Simulation summary

Formula & Symmetry & Theory & Formation enthalpy [eV/atom] & observed \\
\hline
C$_{16}$H$_{15}$F$_{3}$N$_{2}$S & No. 2 & r²SCAN+rVV10 & -0.2 & - \\
BaBi$_{5}$ & No. 71 & r²SCAN+rVV10 & -0.3 & - \\
MgHfCoPt & No. 216 & DFT (r2SCAN) & -0.7 & - \\
Ni$_{2}$Pd$_{4}$Cu & No. 1 & DFT (r2SCAN) & 0.0 & - \\
Bi2Rh2O7 & Fd-3m & DFT (r2SCAN) & -1.1 & - \\
Mg2CoNiGe2 & Ibam & DFT (r2SCAN) & -0.3 & - \\
Ra2Pb3O8 & C2/m & DFT (r2SCAN) & -1.6 & - \\
PbAu$_{2}$S$_{4}$ & No. 88 & DFT (r2SCAN) & -0.3 & - \\
CaTlH & No. 129 & DFT (r2SCAN) & -0.5 & - \\
CrNi$_{5}$Rh$_{6}$ & No. 65 & DFT (r2SCAN) & 0.0 & - \\
Gd$_{3}$BS$_{6}$ & No. 36 & DFT (r2SCAN) & -1.8 & - \\
Sc4IrCl4 & C2/c, monoclinic & DFT (r2SCAN) & -1.8 & - \\
Zr$_{3}$Ni$_{2}$In$_{3}$ & No. 189 & DFT (r2SCAN) & -0.5 & - \\
BiSb3Te3S3 & Cm & r²SCAN+rVV10 & -0.2 & - \\
AgRhBr4 & C2/m & r²SCAN+rVV10 & -0.5 & - \\
NiSnS & No. 198 & DFT (r2SCAN) & -0.4 & - \\
YPu$_{2}$F$_{8}$ & No. 12 & r²SCAN+U & -4.1 & - \\
Y2CuTe & Cmcm & r²SCAN+rVV10 & -0.9 & - \\
Ba$_{4}$Sb$_{2}$O$_{9}$ & No. 176 & DFT (r2SCAN) & -2.5 & - \\
V$_{2}$N & No. 60 & DFT (r2SCAN) & -1.1 & V2N (P-31m): formation enthalpy = -264.5 kJ/mol (298 K) \\
NaOH·4H$_{2}$O & No. 5 & r²SCAN+rVV10 & -1.2 & - \\
Cs$_{2}$CaThS$_{4}$ & No. 10 & r²SCAN+rVV10 & -2.1 & - \\
SrLa2Zn6 & P6/mmm & DFT (r2SCAN) & -0.3 & - \\
NaNi$_{2}$Mo$_{2}$O$_{10}$H$_{3}$ & No. 12 & r²SCAN+U & -1.7 & - \\